Simulation summary

- H segregated to the Σ3 (112)[1-10] coherent twin STGB in body-centred cubic W, interstitial, 1.36 solute atoms per nm²: PBEsol + SOC + Landauer transport (remark: the same calculation in r2SCAN missed its lab check on pure metals' clean boundaries; may not be converged) solute-induced increase in specific grain boundary resistance -0.010 fΩ m², RA 1.18 fΩ m², average reflection probability R 47.9 %, Landauer conductance divided by cross-sectional area 0.4071 ×10¹⁵ S/m²
- Zn in fcc Rh (at the Σ7 (321)[-111] STGB), substituting for Rh, 1.23 solute atoms per nm²: r²SCAN + Landauer transport (remark: this method missed its lab check on pure metals' clean boundaries; may not be converged) solute-induced increase in specific grain boundary resistance -0.010 fΩ m², RA 0.494 fΩ m², average reflection probability R 53.3 %, Landauer conductance divided by cross-sectional area 1.079 ×10¹⁵ S/m²
- O-decorated Σ9 (221)[1-10] symmetric tilt grain boundary in fcc Ir, substituting for Ir, 1.13 solute atoms per nm²: LAK + Landauer transport (remark: the same calculation in r2SCAN missed its lab check on pure metals' clean boundaries; may not be converged) solute-induced increase in specific grain boundary resistance 0.057 fΩ m², RA 0.731 fΩ m², average reflection probability R 58.4 %, Landauer conductance divided by cross-sectional area 0.7992 ×10¹⁵ S/m²
- interstitial B at the (111) twin boundary in MnP-type NiSi, 0.88 solute atoms per nm²: r²SCAN + Landauer transport (remark: this method missed its lab check on pure metals' clean boundaries; may not be converged) solute-induced increase in specific grain boundary resistance -0.020 fΩ m², RA 1.53 fΩ m², average reflection probability R 48.4 %, Landauer conductance divided by cross-sectional area 0.3161 ×10¹⁵ S/m²